Calculated properties

crystal  space group  case  theory  remark  surface energy σ [J m-2]
GaAl2PSb2 (100) surface  Imm2  slab thickness = 10.5 Å  vdW-DF2  doubtful: it includes the strain energy of another functional's geometry  0.55
RhNi4  I4/m  (110) surface, 4.0 Å film  PBEsol  -  2.80
ordered Hf0.5Ti0.5Pd2Al (11-20) surface  P-6m2  slab thickness = 8.4 Å  HSE06  doubtful: it includes the strain energy of another functional's geometry  1.86
YFeB  P4/nmm  (100) surface, 3.5 Å film  PBEsol  -  2.13
Pd3Se2 (100) surface  Cmcm  slab thickness = 7.1 Å  MACE-MPA-0 (machine-learned potential)  -  0.46
CaY3Zr2N6 (100) surface  C2/m  slab thickness = 14.2 Å  HSE06  doubtful: it includes the strain energy of another functional's geometry  1.27
TaPd6Cu5 (010) surface  Cmmm  slab thickness = 17.6 Å  optB88-vdW  doubtful: it includes the strain energy of another functional's geometry  1.62
PtAg (010) surface  Pmmn  slab thickness = 4.7 Å  PBEsol  -  1.40
Ti2IrGe2 (100) surface  P4/mnc  slab thickness = 12.8 Å  HSE06  doubtful: it includes the strain energy of another functional's geometry  1.59
Zr2AuB2 (110) surface  Cmmm  slab thickness = 9.1 Å  r2SCAN+SOC  doubtful: it includes the strain energy of another functional's geometry  2.59
LiFeAl2O6 (010) surface  C2/m  slab thickness = 12.6 Å  HSE06  not the ground state  1.42
Ba3IrC3N3  P63/m  (0001) surface, 5.7 Å film  HSE06  doubtful: it includes the strain energy of another functional's geometry  0.51